Simulation summary

## Al1 O4 Sc1 Zn1 in R3m
r2SCAN results
cell volume per atom: 10.8 Å³ per atom